DFT results

[r2SCAN meta-GGA] Sc₂PtSi₂ [C2/m, no. 12]: total DOS at the Fermi energy calculated with SOC = 0.51 per eV per atom, E_coh (SOC) = 5.58 eV/atom
[r2SCAN meta-GGA] CuPdIrS4 [Imma]: heat of formation = -0.44 eV/atom